Within DFT (r2SCAN), Hf<sub>6</sub>GeAs<sub>3</sub>P<sub>2</sub> (space group C2/m) is found to have a reflectance (450 nm) of 42 %, a reflectance (550 nm) of 43 %, a reflectance (633 nm) of 45 % and a reflectance (650 nm) of 46 %.
Within DFT (r2SCAN), Y<sub>3</sub>NiAl<sub>5</sub> (space group P-62m) is found to have a reflectance (450 nm) of 48 %, a reflectance (550 nm) of 52 %, a reflectance (633 nm) of 56 % and a reflectance (650 nm) of 56 %.
Sc<sub>6</sub>AsTe<sub>3</sub>S<sub>2</sub> (space group C2/m) was studied in DFT (r2SCAN), where its reflectance (450 nm) equals 26 %, its reflectance (550 nm) equals 33 %, its reflectance (633 nm) equals 41 % and its reflectance (650 nm) equals 42 %.
Within DFT (r2SCAN), Ti<sub>2</sub>WAl (space group Fm-3m) is found to have a reflectance (450 nm) of 53 %, a reflectance (550 nm) of 55 %, a reflectance (633 nm) of 57 % and a reflectance (650 nm) of 58 %.
Within DFT (r2SCAN), Fe<sub>3</sub>Co<sub>4</sub>Pt (space group P4/mmm) is found to have a reflectance (450 nm) of 54 %, a reflectance (550 nm) of 57 %, a reflectance (633 nm) of 60 % and a reflectance (650 nm) of 61 %.
SrNiGaGe<sub>2</sub> (space group I-4m2) was studied in DFT (r2SCAN), where its reflectance (450 nm) equals 43 %, its reflectance (550 nm) equals 55 %, its reflectance (633 nm) equals 57 % and its reflectance (650 nm) equals 57 %.
Within DFT (r2SCAN), Zr<sub>2</sub>AsPS<sub>2</sub> (space group Imm2) is found to have a reflectance (450 nm) of 43 %, a reflectance (550 nm) of 44 %, a reflectance (633 nm) of 40 % and a reflectance (650 nm) of 39 %.
La<sub>2</sub>IrPd<sub>3</sub>Sn<sub>4</sub> (space group P-4m2) was studied in DFT (r2SCAN), where its reflectance (450 nm) equals 36 %, its reflectance (550 nm) equals 52 %, its reflectance (633 nm) equals 52 % and its reflectance (650 nm) equals 54 %.